Simulation summary

Sr2Bi2O5 in P21/c, neutral Bi-on-Sr antisite, 36-atom cell by DFT-HSE06 → calculated widest gap near the Fermi level 2.804 eV, calculated gap between filled and empty levels 0.000 eV
HfZrAsP (112̄0) surface in P3̄m1, No. 164, 9.2 Å thick layer by DFT-r2SCAN → surface energy 1.8 J/m²
Ba₂CuAsO in P2₁/m, No. 11 by DFT-PBEsol → volume 24 Å³ per atom
MnPd3Au2Ni6 in Pmm2 by DFT-PBEsol → calculated band gap 0.0 eV
perovskite RbCaH₃, Ag_Ca, substituted fraction x = 1/8 by DFT-HSE06 → calculated widest gap near the Fermi level 1.984 eV, calculated gap between filled and empty levels 0.000 eV, net spin moment of the cell 1 μB, largest spin moment on one atom 0.258 μB
rubidium lithium telluride RbLiTe in P4/nmm, No. 129, Ba_Rb, substituted fraction x = 1/16 by SevenNet-l3i5 (machine-learned potential) → substitution energy -1.4 eV
VPt₄S₃Se₇ in Cm, No. 8 by r²SCAN+D3(BJ) → mean spacing of the layers 5.227 Å
MoOBr₄ in I4, No. 79, Va_Br⁰, periodic cell with 30 atoms by DFT (LDA) (remark: doubtful: the moment doesn't fit the electron count, so bands are partly filled on this k-mesh) → net spin moment of the cell 0.711 μB, largest spin moment on one atom 0.223 μB